Computed values

Task: estimate the PBEsol result for the (110) surface of tetragonal MoGeSi (I4mm) (9.2 Å thin film).
Answer: ⟨dNN⟩ 2.550 angstrom, separation of the film's two opposite outermost atomic planes 7.086 angstrom and minimum interatomic distance 2.498 angstrom

Task: estimate the PBEsol result for tetragonal MoSiC2 (P-4m2).
Answer: unit cell dimension a 3.119 angstrom and c-axis lattice parameter 4.778 angstrom

Q: What does LAK give for the (11-20) surface of rhombohedral tetraaluminium tricarbide (8.3 Å thin film)?
A: The theoretical lowest direct bandgap is 1.499 eV.

Q: What does rVV10 give for 6R-TaS2 (R3m)?
A: The DOS within ~0.4 eV of EF is 0.534 states/eV per atom.

Task: estimate the r2SCAN+D3(BJ) result for the (110) surface of SnWO4 (I41md) (4.8 Å film).
Answer: electron affinity χ 2.7 eV

Task: estimate the PET-OMat-S (machine-learned potential) result for trigonal Cd3Hg3S2Se4 (P3m1).
Answer: elastic constant C44 13.28 GPa and VRH Poisson's ratio 0.350

Q: What does PBEsol give for the (001) surface of B20 rhodium monogermanide (4.8 Å thin film)?
A: The ⟨dNN⟩ is 2.466 angstrom, the separation of the film's two opposite outermost atomic planes is 3.019 angstrom and the minimum interatomic distance is 2.465 angstrom.

Task: estimate the LDA result for a neutral N vacancy (next to 1 Ge and 2 Si) in GeSi5N8 (I-4) (28-atom cell, from the pure elements) (remark: doubtful: it includes the strain energy of another functional's geometry).
Answer: formation enthalpy 4.6 eV

Task: estimate the PBE result for trigonal VSiC2 (P3m1).
Answer: formation energy from the elements 0.1 eV/atom

Q: What does LDA give for an isolated sheet of 1T-titanium(IV) telluride (layer count 1)?
A: The DOS within ~0.2 eV of EF is 0.493 states/eV per atom.

Task: estimate the PBEsol result for tetragonal MnCo4Ni3 (P-4m2) (remark: doubtful: it includes the strain energy of another functional's geometry).
Answer: formation energy from the elements 0.0 eV/atom

Task: estimate the vdW-DF-cx result for Au at the Pd position (Au_Pd) in tetragonal SrPd2Ge2 (I4/mmm) (1-in-10 replacement) (remark: doubtful: it includes the strain energy of another functional's geometry).
Answer: energy of substitution 0.5 eV